First-principles data

## initially bare α-MoO3(010), after replacing 0.8 O per nm² by S, 1.29 nm² cell
r²SCAN+rVV10 results
remark: the slab may be too thin
modification-induced vacuum level shift, measured against the potential deep inside the slab: -0.20 eV

## InP (110) surface, bare before adsorption, with 10.9 × 10¹⁴ H atoms/cm² adsorbed, periodic surface cell, 1.47 nm² in area
rev-vdW-DF2//r²SCAN+rVV10 results
remark: a rebuilt layer, which a real surface needn't reach; r2SCAN+rVV10 missed its lab check on level shifts
modification-induced vacuum level shift, measured against the potential deep inside the slab: -0.65 eV

## (10-10) surface of β-Si3N4 bearing 4.5 NH2 and 4.5 NH per nm², after 4.5 NH2 per nm² were replaced by Br, periodic surface cell, 1.32 nm² in area
rev-vdW-DF2//r²SCAN+rVV10 results
modification-induced vacuum level shift, measured against the potential deep inside the slab: 1.58 eV

## diamond(100)-(2×1) with each dimer atom capped by one H, plus 3.0 nm⁻² adsorbed HF, periodic surface cell, 1.01 nm² in area
r²SCAN+rVV10 results
remark: a rebuilt layer, which a real surface needn't reach; this method missed its lab check on level shifts
modification-induced vacuum level shift, measured against the potential deep inside the slab: 0.77 eV

## (10-10) surface of GaN, capped with one OH per top-layer Ga and one H per top-layer N, after uptake of 6.1 HF per nm², periodic surface cell, 0.99 nm² in area
rev-vdW-DF2//r²SCAN+rVV10 results
remark: a rebuilt layer, which a real surface needn't reach
modification-induced vacuum level shift, measured against the potential deep inside the slab: -0.52 eV

## HCl-covered hexagonal La2O3(0001) (0.8 HCl per nm², starting from the bare surface), periodic surface cell, 1.20 nm² in area
rev-vdW-DF2//r²SCAN+rVV10 results
modification-induced vacuum level shift, measured against the potential deep inside the slab: 0.40 eV

## fluorinated MgO(111), with 13.1 bridging F per nm², after adsorbing 1.1 HF per nm², 0.92 nm² cell
HSE06//r²SCAN+rVV10 results
modification-induced vacuum level shift, measured against the potential deep inside the slab: 0.81 eV

## siloxane-bridged α-quartz SiO2(0001) with 2.8 HCl/nm² adsorbed on the bare surface, periodic surface cell, 1.44 nm² in area
rev-vdW-DF2//r²SCAN+rVV10 results
remark: a rebuilt layer, which a real surface needn't reach
modification-induced vacuum level shift, measured against the potential deep inside the slab: -0.24 eV